formula & space group & functional & remark & E$_{form}$ [eV atom⁻¹] \\
\hline
PdTa2O6 & P-421m & WC & doubtful: it includes the strain energy of another functional's geometry & -2.29 \\